Calculated properties

With r2SCAN meta-GGA, we obtain for B on Si's site next to a vacancy of N in β-Si3N4 (space group P63/m) (charge +2, Cs symmetry) a mean distance from B to 3 N neighbours (for the defect's B) of 1.489 Å and a net spin moment of 0 μB.